Computed values

Sc2Sb2Se3Te3 (Pm), at 1 GPa
functional: r²SCAN+D3(BJ)
V/N: 27.4 A^3/atom